First-principles data

PBEsol on rescaled r²SCAN geometries gives an excess argon atom in a-Ru50Ta50 (in one cell, at the most stable site, with nearby atoms Ta 2.55, Ru 2.63, Ta 2.64, Ta 2.76, Ru 2.89, Ta 2.90, Ta 3.24 Å away, without zero-point energy) (remark: not checked against measurements; a most stable site has a host atom moved to another place, and a lower one may have been missed; a learned potential made the glass) an insertion energy at the most favourable site per atom, with respect to Ar gas of 6.07 eV. binary-encounter-Bethe (BEB) theory on G0W0 levels//ωB97X-D3(BJ) predicts that gaseous Al(MeCp)Me (name: methyl(methylcyclopentadienyl)aluminium) (remark: not checked against measurements) has a 8 eV total electron ionisation (EI) cross-section of 0.483 Å², a 10 eV total electron ionisation (EI) cross-section of 1.32 Å², a 12 eV total electron ionisation (EI) cross-section of 2.59 Å², a 15 eV total electron ionisation (EI) cross-section of 5.04 Å², a 20 eV total electron ionisation (EI) cross-section of 9.93 Å² and a 30 eV total electron ionisation (EI) cross-section of 16.6 Å².